Simulation summary

[YF(H2O)7]2+ cation in aqueous media, dodecahedral ligand environment, total spin 0 by ωB97M-V/SMD//B3LYP-D4 with no outer waters => Y partial atomic charge (IAO) 1.47 e, F ligand charge (IAO) -0.64 e, IAO group charge averaged over the water ligands 0.17 e, partial charge on the most positive H atom from intrinsic atomic orbital analysis 0.434 e
[YF4(OH)(H2O)2]2- (solvent: water), PBPY-7, singlet by ωB97M-V/SMD//B3LYP-D4 with no outer waters => Y partial atomic charge (IAO) 1.37 e, IAO atomic charge averaged over the F ligands -0.69 e, IAO group charge averaged over the water ligands 0.04 e, hydroxide ligand IAO charge -0.67 e, partial charge on the most positive H atom from intrinsic atomic orbital analysis 0.415 e
Y(HO2)2(H2O)5⁺ (aq), distorted tricapped trigonal prismatic, singlet, ligand bound by 2 O and 2 OH, protonated at coordinated O ×2; ligand, in any protonation state: peroxide by ωB97M-V/SMD//B3LYP-D4 with no outer waters => Y partial atomic charge (IAO) 1.39 e, average HO2 ligand charge (IAO) -0.58 e, IAO group charge averaged over the water ligands 0.15 e, partial charge on the most positive H atom from intrinsic atomic orbital analysis 0.432 e
[Y(C5H7O2)(H2O)6]2+ cation in aqueous media, dodecahedral, singlet, ligand bound by 2 carbonyl O; ligand, in any protonation state: acetylacetonate by ωB97M-V/SMD//B3LYP-D4 with no outer waters => Y partial atomic charge (IAO) 1.44 e, intrinsic atomic orbital charge on the acetylacetonate ligand -0.46 e, IAO group charge averaged over the water ligands 0.17 e, partial charge on the most positive H atom from intrinsic atomic orbital analysis 0.434 e